DFT results

1. o-hafnium oxide (Pca2_1), pair made of fluorine on the oxygen site and a hydrogen interstitial, global-minimum configuration found for each charge state: HSE (remark: not checked against measurements) minimum principal component of the elastic dipole tensor for q = 0 (positive = expansive) -1.1 eV, intermediate principal elastic dipole component, charge 0 (sign convention: positive = expansive) 4.8 eV, elastic dipole tensor, max. principal value (q = 0, > 0 for expansion) 8.3 eV
2. wurtzite AlN (P63mc), Ge on Al's site next to Si on Al's site, in its lowest form at each charge: DD-r2SCAN (remark: not checked against measurements) minimum principal component of the elastic dipole tensor for q = 0 (positive = expansive) 0.3 eV, intermediate principal elastic dipole component, charge 0 (sign convention: positive = expansive) 1.0 eV, elastic dipole tensor, max. principal value (q = 0, > 0 for expansion) 16.6 eV
3. bixbyite indium oxide, antimony on the indium site, global-minimum configuration found for each charge state: HSE (remark: not checked against measurements) lowest eigenvalue of the elastic dipole tensor in charge state +2, with the Fermi level at the VBM (positive for lattice expansion) -3.0 eV, intermediate principal value of the elastic dipole tensor (positive = expansive) for charge state +2, Fermi level at the VBM -3.0 eV, highest principal component of the elastic dipole tensor, P_max (charge state +2, Fermi level at the valence band maximum, positive for expansion of the host) 2.1 eV
4. 4H-silicon carbide (P6_3mc), tantalum on the silicon site, global-minimum configuration found for each charge state: DD-r2SCAN (remark: not checked against measurements) lowest eigenvalue of the elastic dipole tensor in charge state +1, with the Fermi level at the VBM (positive for lattice expansion) 4.0 eV, intermediate principal value of the elastic dipole tensor (positive = expansive) for charge state +1, Fermi level at the VBM 13.9 eV, highest principal component of the elastic dipole tensor, P_max (charge state +1, Fermi level at the valence band maximum, positive for expansion of the host) 13.9 eV
5. theta-alumina, sodium interstitial, minimum-energy geometry along the jump path: GGA-PBEsol (remark: a rival form or path lies close; not checked against measurements) lowest eigenvalue of the elastic dipole tensor in charge state +1, with the Fermi level at the VBM (positive for lattice expansion) 3.3 eV, intermediate principal value of the elastic dipole tensor (positive = expansive) for charge state +1, Fermi level at the VBM 15.8 eV, highest principal component of the elastic dipole tensor, P_max (charge state +1, Fermi level at the valence band maximum, positive for expansion of the host) 20.4 eV
6. silicon, pair made of a fluorine interstitial and a hydrogen interstitial, global-minimum configuration found for each charge state: r²SCAN minimum principal component of the elastic dipole tensor for q = 0 (positive = expansive) 5.6 eV, intermediate principal elastic dipole component, charge 0 (sign convention: positive = expansive) 5.6 eV, elastic dipole tensor, max. principal value (q = 0, > 0 for expansion) 16.7 eV
7. θ-copper dialuminide, hafnium on the copper site: RPBE (remark: not checked against measurements) lowest eigenvalue of the elastic dipole tensor (positive for lattice expansion) 10.9 eV, intermediate principal elastic dipole component (sign convention: positive = expansive) 10.9 eV, maximum eigenvalue of the elastic dipole tensor Pij (positive = expansive) 14.3 eV
8. alpha-quartz SiO2 (P3221), F on O's site next to a vacancy of O, in its lowest form at each charge: r²SCAN (remark: not checked against measurements) lowest eigenvalue of the elastic dipole tensor in charge state +1, with the Fermi level at the VBM (positive for lattice expansion) -9.8 eV, intermediate principal value of the elastic dipole tensor (positive = expansive) for charge state +1, Fermi level at the VBM -0.2 eV, highest principal component of the elastic dipole tensor, P_max (charge state +1, Fermi level at the valence band maximum, positive for expansion of the host) 0.9 eV
9. monoclinic gallium oxide, pair made of carbon on the oxygen site and an oxygen vacancy, minimum-energy geometry along the jump path: GGA-PBEsol (remark: a rival form or path lies close; not checked against measurements) minimum principal component of the elastic dipole tensor for q = 0 (positive = expansive) 8.2 eV, intermediate principal elastic dipole component, charge 0 (sign convention: positive = expansive) 9.1 eV, elastic dipole tensor, max. principal value (q = 0, > 0 for expansion) 12.0 eV
10. baddeleyite (zirconia), pair made of germanium on the zirconium site and an oxygen vacancy, global-minimum configuration found for each charge state: HSE (remark: not checked against measurements) minimum principal component of the elastic dipole tensor for q = 0 (positive = expansive) 1.6 eV, intermediate principal elastic dipole component, charge 0 (sign convention: positive = expansive) 5.1 eV, elastic dipole tensor, max. principal value (q = 0, > 0 for expansion) 6.4 eV
11. HZO (Pc), pair made of silicon on the hafnium site and an oxygen vacancy, alloy with ordered site occupancies, energetically preferred defect structure taken separately for each charge: DD-r2SCAN (remark: not checked against measurements) lowest eigenvalue of the elastic dipole tensor in charge state +2, with the Fermi level at the VBM (positive for lattice expansion) -11.6 eV, intermediate principal value of the elastic dipole tensor (positive = expansive) for charge state +2, Fermi level at the VBM -5.4 eV, highest principal component of the elastic dipole tensor, P_max (charge state +2, Fermi level at the valence band maximum, positive for expansion of the host) 2.3 eV
12. gallium nitride, titanium interstitial, minimum-energy geometry along the jump path: GGA-PBEsol (remark: the supercell may bias an open shell's anisotropy; not checked against measurements) lowest eigenvalue of the elastic dipole tensor in charge state +3, with the Fermi level at the VBM (positive for lattice expansion) 12.3 eV, intermediate principal value of the elastic dipole tensor (positive = expansive) for charge state +3, Fermi level at the VBM 23.7 eV, highest principal component of the elastic dipole tensor, P_max (charge state +3, Fermi level at the valence band maximum, positive for expansion of the host) 24.1 eV